Simulation summary

* α-cristobalite SiO2(101) surface with 4.9 single silanol groups/nm², reaction O-H* + W(NtBu)2(NMe2)2 → O-W(NtBu)(NHtBu)(NMe2)2* (addition across a double bond), 1.63 nm² supercell: r2SCAN+rVV10 (remark: not checked against measurements) reaction barrier with respect to the adsorbed initial state 0.31 eV, barrier height measured from the separated reactants -0.86 eV, energy barrier in the reverse direction 0.71 eV, overall Ea (max. rise from any state to a later state) 0.31 eV